Calculations on an isolated pair of neutral P and Sb atoms (lowest electronic state found, relative to the separate atoms) with scalar-relativistic Hartree-Fock (remark: not checked against measurements) yield an interaction energy at a separation of 1.3 Å of 40.36 eV, an interaction energy at a separation of 1.4 Å of 26.86 eV, an interaction energy at a separation of 1.5 Å of 17.26 eV, an interaction energy at a separation of 1.6 Å of 10.55 eV, an interaction energy at a separation of 1.8 Å of 3.038 eV and an interaction energy at a separation of 2 Å of 0.171 eV.